DFT results

compound, system, method, remark, result
interstitial hydrogen in amorphous indium gallium zinc oxide (In:Ga:Zn = 1:4:1), "structure 5, 174 atoms per cell", HSE06 + transition-state theory with r²SCAN prefactors, "a learned potential made the glass; the activation energy is too high, to judge by measurements", "log D (base 10, D in cm²/s) at 300 °C with E_F pinned at the CBM and trapping in the -1 charge state -14.3"
"clean Si(001)-2×1 with one Sn atom at the nearest top-layer site of the same type, not bonded to the site", "reaction GeH4(g) → GeH3* + H* (dissociative adsorption) at the two atoms of one dimer (bare Si and bare Si), surface cell area 2.36 nm²", transition-state theory on r²SCAN+rVV10, this method missed its lab check on barriers, log10(k/s⁻¹) from the adsorbed state at 800 °C 10.6; log10(k/s⁻¹) from the adsorbed state at 1000 °C 10.8
gas-phase reaction SiH3(NiPr2) + H2O → SiH2(NiPr2)(OH) + H2, -, ωB97M-V//PBE0-D3(BJ), -, "ΔH_298K for the reaction -97.2 kJ/mol; reaction Gibbs energy, Δ_rG, at T = 298 K and p = 1 bar -86 kJ/mol; reaction Gibbs energy, Δ_rG, at T = 500 K and p = 1 bar -79 kJ/mol; reaction Gibbs energy, Δ_rG, at T = 700 K and p = 1 bar -72 kJ/mol"
a-In–Ga–Zn–O with cation ratio In:Ga:Zn = 3:1:1, "Zn atom (bonded to 5 O at 2.03 to 2.15 Å), no defects, quench #1", LAK on r²SCAN geometries, such values missed their lab check; a learned potential made the glass, ⁶⁷Zn quadrupolar coupling constant C_Q 18.7 MHz
sandwich of non-crystalline HfO2 between tungsten (110) slabs enriched in oxygen by 6.2 atoms per nm², W atom (bonded to 2 O at 2.20 to 2.34 Å and 9 W at 2.65 to 3.28 Å; in the electrode's outer plane) in a stack, LAK ΔSCF on r²SCAN geometries, "atoms' shifts narrowly missed their lab check; one small model of the interface; the stack has a lower, rebuilt form", "tungsten 4f7/2 photoelectron binding energy E_b below the Fermi level, calibrated to one experimental reference line 31.32 eV; ΔBE (W 4f, vs. electrode-interior mean) 0.16 eV"
β-Si3N4(0001) with 6.0 NH2 and 6.0 NH per nm², surface N atom (bonded to 2 H and Si; accepting an H bond from N; level with the surface's top heavy atom; one of 9 alike), HSE06 ΔSCF on r²SCAN+rVV10 geometries, "its lab check passed, but had no case like this", "N 1s BE (vs. E_vac, one-point calibration to experiment) 402.16 eV; N 1s core-level shift with respect to the substrate line 1.73 eV"
second intermediate in the aqueous cleavage of the In-O bond of In(OH)F(H2O)-OIn(OH)2(H2O) (a cluster model of In2O3) by H2O2 (keeping its O-O bond), "3 further explicit waters, etchant at 1 mol/L, a path on which the metal first binds the new group; at this point: with the bond whole and a new group other than water on the metal", ωB97M-V/SMD//B3LYP-D4, -, In–O(leaving group) Wiberg bond index 0.40; IAO partial charge of the central In 1.59 e; partial charge on the leaving oxygen from intrinsic atomic orbital analysis -0.90 e
"a-InGaZnO4 (low density, 5.24 g/cc)", "Zn atom (neighbours O at 1.86 and 1.99 Å; H at 1.63 and 1.87 Å; nearest metal Zn at 2.84 Å; 1.63 Å from the defect) at an O vacancy holding two H (charge 0; as two H on metals; the missing O was bonded to 2 Ga and 1 Zn; nearest metals Zn at 1.7 Å, Ga at 2.0 Å, Ga at 2.7 Å, Zn at 2.8 Å and Zn at 3.5 Å)", LAK on r²SCAN geometries, such values missed their lab check; a learned potential made the glass; includes a lasting rearrangement of the glass, ⁶⁷Zn quadrupolar coupling constant C_Q 34.5 MHz; electric field gradient asymmetry parameter 0.58
iPrOH adsorbed on a free monolayer of h-BN, "molecular adsorption, coverage 0.74 nm⁻²", HSE06-D3//r²SCAN+rVV10, not checked against measurements, "electronic adsorption energy ΔE_ads, exothermic negative -0.30 eV"
AlCl on Al-terminated Al3Ta(110), -, optB88-vdW//rev-vdW-DF2, "the same calculation in rev-vdW-DF2 missed its lab check; some starts fell apart, so it may be short-lived", "adsorbate binding energy (negative = attractive) -1.41 eV; formation energy (reference species: Al(s), HCl(g), H2(g)) -1.21 eV"
gas-phase ligand-exchange reaction In(CH3)3 + SiH3N(CH3)2 → In(N(CH3)2)(CH3)2 + SiH3CH3, -, PW6B95-D3(BJ)//ωB97X-D3(BJ), not checked against measurements, "ΔH‡ (298 K, singlet path, vs. separated reactants) 59.0 kJ/mol"
"scandium and tantalum co-doped tetragonal-phase Hf0.5Zr0.5O2 (P42/nmc), at 6.25% and 6.25% of cation sites, respectively", "no applied stress, one SQS realization with cell contents Hf14Zr14Sc2Ta2O64", r2SCAN, not checked against measurements, mean optical dielectric constant 4.93